Calculated properties

* RuAl/Hf0.5Zr0.5O2/RuAl capacitor (polar Pca2_1 (001) film, (110) electrodes, short-circuited), 8 cation planes thick, ordered alloy, CsCl-type RuAl strained to fit the film, abrupt single-domain model, polarization counted from cubic fluorite, with 1 O added for each outermost cation at its top interface, polarized toward the top interface: LDA on r2SCAN+rVV10 geometries (remark: not checked against measurements; includes any change in the interface's reconstruction) formation energy of the O-rich interface from the stoichiometric one, referenced to O2 at 0 K without correction -4.07 eV per O added
* (001)-oriented polar orthorhombic HfO2 (space group Pca2_1) between short-circuited (110)-oriented tungsten electrodes, 8 cation planes thick, bcc W strained to fit the film, abrupt single-domain model, polarization counted from cubic fluorite, with 1 O added for each outermost cation at its top interface, polarized away from the top interface: LDA on r2SCAN+rVV10 geometries (remark: not checked against measurements; includes any change in the interface's reconstruction) formation energy of the O-rich interface from the stoichiometric one, referenced to O2 at 0 K without correction -4.35 eV per O added